DFT results

FrCsIn2S4 in C2
functional: TASK
effective mass of electrons: 0.52 m₀

Li<sub>3</sub>BrICl in Cc
functional: r2SCAN+D3(BJ)
effective mass of electrons: 0.42 m₀

Rb<sub>2</sub>PdCl<sub>4</sub> in P4/mmm, on the lattice of K2PdCl4
functional: AM05
remark: doubtful
effective mass of electrons: 1.54 m₀

Ag2ZnSiS4 in Pmn21
functional: LDA
effective mass of electrons: 0.19 m₀

SrCaNI in R-3m
functional: WC
remark: doubtful
effective mass of electrons: 0.25 m₀

SnB<sub>2</sub>O<sub>3</sub>H<sub>2</sub> in P31m
functional: rVV10
effective mass of electrons: 1.28 m₀

ordered RbSe<sub>0.75</sub>S<sub>0.25</sub> in P3m1
functional: MS2
effective mass of electrons: 0.63 m₀

BiFeB2O6 in R-3
functional: r2SCAN-L
remark: not the ground state; doubtful
effective mass of electrons: 2.56 m₀

Cs<sub>4</sub>Si<sub>2</sub>AsP<sub>3</sub> in Cm
functional: r2SCAN
effective mass of electrons: 0.57 m₀

ordered PbS<sub>0.2</sub>Te<sub>0.8</sub> in R3m
functional: r2SCAN
effective mass of electrons: 0.40 m₀

Ba<sub>3</sub>Sc<sub>2</sub>Cu<sub>2</sub>O<sub>5</sub>Te<sub>2</sub> in I4/mmm
functional: HISS
effective mass of electrons: 0.34 m₀

KAlF<sub>2</sub>Cl<sub>2</sub> in P4/mmm
functional: r2SCAN
effective mass of electrons: 0.43 m₀

KLiTa<sub>2</sub>O<sub>6</sub> in Fm-3m
functional: BLYP
remark: doubtful
effective mass of electrons: 0.43 m₀

Cs2AgSb in Cmcm
functional: GAM
effective mass of electrons: 0.20 m₀

LiTiRuAs in F-43m
functional: optPBE-vdW
effective mass of electrons: 0.41 m₀

LiBa<sub>2</sub>AgBr<sub>6</sub> in R3
functional: vdW-DF
effective mass of electrons: 0.40 m₀